HfRh2Zn (I4/mmm), on the lattice of TaRh2Zn | HSE06 hybrid DFT (remark: without LO-TO splitting) | ω_max(Γ): 220 cm⁻¹
MgNiP (P-6m2) | SevenNet-0 (machine-learned potential) | K0: 127 GPa
MoRhAg (Imm2) | HSE06 hybrid DFT | K0: 212 GPa
L12 TiPd3 (Pm-3m), +1.5% uniaxial strain along [111] | CHGNet 0.3.0 (machine-learned potential) (remark: without LO-TO splitting) | ω_max(Γ): 157 cm⁻¹